Task: estimate the ωB97M-V//ωB97X-D3(BJ) result for gaseous Fe(CO)4 (name: tetracarbonyliron) (remark: not checked against measurements; unsure, as CCSD(T) disagrees; a ground state's spin is unsure).
Answer: EA_ad 1.92 eV